monoclinic ordered PdTeI₁.₅Br₀.₅ (space group Pm, No. 6) by GAM (remark: doubtful: it includes the strain energy of another functional's geometry) → ΔE_mix vs. P21/m PdTeI₂ and P21/m PdTeBr₂ 0.437 meV per atom